Task: estimate the PBEsol + a Boltzmann size-effect model result for GeNi₂Sr in P6₃/mmc, No. 194 (grain-boundary-free, perfectly rough surfaces (p = 0), orientationally averaged) (remark: not checked against measurements; its bulk resistivity comes from a calculation that missed its lab check).
Answer: 295 K resistivity of a 5 nm-thick film 70.4 micro-ohm cm, 295 K resistivity of a 10 nm-thick film 51.0 micro-ohm cm, 295 K resistivity of a 20 nm-thick film 40.7 micro-ohm cm and 295 K resistivity of a 50 nm-thick film 34.7 micro-ohm cm

Q: What does r2SCAN + a Boltzmann size-effect model give for hexagonal CW (J ⟂ [0001] within the (112̄0) surface plane, single crystal, Fuchs-Sondheimer-type diffuse surfaces with p = 0) (remark: not checked against measurements; its bulk resistivity comes from a calculation that missed its lab check)?
A: The 295 K resistivity of a 5 nm-thick film is 37.3 micro-ohm cm, the 295 K resistivity of a 10 nm-thick film is 25.9 micro-ohm cm and the 295 K resistivity of a 20 nm-thick film is 19.5 micro-ohm cm.

Q: What does r2SCAN + a Boltzmann size-effect model give for rock salt PSn in Fm3̄m, No. 225 ((111)-oriented single crystal, current direction [101̄], completely diffuse boundary scattering at the surfaces) (remark: not checked against measurements; its bulk resistivity comes from a calculation that missed its lab check)?
A: The 295 K resistivity of a 5 nm-thick film is 21.1 micro-ohm cm, the 295 K resistivity of a 10 nm-thick film is 15.0 micro-ohm cm and the 295 K resistivity of a 20 nm-thick film is 11.8 micro-ohm cm.

Task: estimate the RPBE + a Boltzmann size-effect model result for ScNi2Ga in Fm-3m (averaged over orientations, single crystal with fully diffuse surfaces) (remark: not checked against measurements; its bulk resistivity comes from a calculation that missed its lab check).
Answer: 295 K resistivity of a 5 nm-thick film 30.8 micro-ohm cm, 295 K resistivity of a 10 nm-thick film 25.7 micro-ohm cm, 295 K resistivity of a 20 nm-thick film 23.3 micro-ohm cm and 295 K resistivity of a 50 nm-thick film 22.0 micro-ohm cm

Q: What does r2SCAN + a Boltzmann size-effect model give for NiSi in Pmmn ((111) top surface, current along [1-10], single crystal with fully diffuse surfaces, with the a axis shorter than b) (remark: not checked against measurements; its bulk resistivity comes from a calculation that missed its lab check)?
A: The 295 K resistivity of a 5 nm-thick film is 24.4 micro-ohm cm, the 295 K resistivity of a 10 nm-thick film is 18.1 micro-ohm cm and the 295 K resistivity of a 20 nm-thick film is 14.6 micro-ohm cm.

Task: estimate the r2SCAN + a Boltzmann size-effect model result for L12 ScGa3 in Pm-3m (averaged over orientations, single crystal with fully diffuse surfaces) (remark: not checked against measurements; its bulk resistivity comes from a calculation that missed its lab check).
Answer: 295 K resistivity of a 5 nm-thick film 21.6 micro-ohm cm, 295 K resistivity of a 10 nm-thick film 17.1 micro-ohm cm, 295 K resistivity of a 20 nm-thick film 14.7 micro-ohm cm and 295 K resistivity of a 50 nm-thick film 13.3 micro-ohm cm

Q: What does PBEsol + a Boltzmann size-effect model give for NaTl-type AlLi (grain-boundary-free, perfectly rough surfaces (p = 0), orientationally averaged) (remark: not checked against measurements; its bulk resistivity comes from a calculation that missed its lab check)?
A: The 295 K resistivity of a 5 nm-thick film is 65.3 micro-ohm cm, the 295 K resistivity of a 10 nm-thick film is 50.2 micro-ohm cm, the 295 K resistivity of a 20 nm-thick film is 41.9 micro-ohm cm and the 295 K resistivity of a 50 nm-thick film is 36.8 micro-ohm cm.

Q: What does r2SCAN + a Boltzmann size-effect model give for L10 PtZn (J ⟂ [010] within the (100) surface plane, single crystal, Fuchs-Sondheimer-type diffuse surfaces with p = 0) (remark: not checked against measurements; its bulk resistivity comes from a calculation that missed its lab check)?
A: The 295 K resistivity of a 5 nm-thick film is 10.8 micro-ohm cm, the 295 K resistivity of a 10 nm-thick film is 6.87 micro-ohm cm and the 295 K resistivity of a 20 nm-thick film is 4.69 micro-ohm cm.

Task: estimate the r2SCAN + a Boltzmann size-effect model result for Ag₂CaGe₂ in I4/mmm, No. 139 ((001)-oriented single crystal, current direction [100], completely diffuse boundary scattering at the surfaces) (remark: not checked against measurements; its bulk resistivity comes from a calculation that missed its lab check).
Answer: 295 K resistivity of a 5 nm-thick film 29.8 micro-ohm cm, 295 K resistivity of a 10 nm-thick film 22.8 micro-ohm cm and 295 K resistivity of a 20 nm-thick film 18.5 micro-ohm cm

Q: What does r2SCAN + a Boltzmann size-effect model give for In₃Ni₂ in P3̄m1, No. 164 (J ⟂ [1̄21̄0] within the (101̄0) surface plane, single crystal, Fuchs-Sondheimer-type diffuse surfaces with p = 0) (remark: not checked against measurements; its bulk resistivity comes from a calculation that missed its lab check)?
A: The 295 K resistivity of a 5 nm-thick film is 21.7 micro-ohm cm, the 295 K resistivity of a 10 nm-thick film is 16.4 micro-ohm cm and the 295 K resistivity of a 20 nm-thick film is 13.2 micro-ohm cm.

Q: What does RPBE + a Boltzmann size-effect model give for Cu₂La in P6/mmm, No. 191 (grain-boundary-free, perfectly rough surfaces (p = 0), orientationally averaged) (remark: not checked against measurements; its bulk resistivity comes from a calculation that missed its lab check)?
A: The 295 K resistivity of a 5 nm-thick film is 32.4 micro-ohm cm, the 295 K resistivity of a 10 nm-thick film is 26.1 micro-ohm cm, the 295 K resistivity of a 20 nm-thick film is 22.9 micro-ohm cm and the 295 K resistivity of a 50 nm-thick film is 21.1 micro-ohm cm.

Task: estimate the r2SCAN + a Boltzmann size-effect model result for NbRh3 in P63/mmc ((11-20) top surface, current in that plane and perpendicular to [0001], single crystal with fully diffuse surfaces) (remark: not checked against measurements; its bulk resistivity comes from a calculation that missed its lab check).
Answer: 295 K resistivity of a 5 nm-thick film 21.2 micro-ohm cm, 295 K resistivity of a 10 nm-thick film 16.5 micro-ohm cm and 295 K resistivity of a 20 nm-thick film 13.8 micro-ohm cm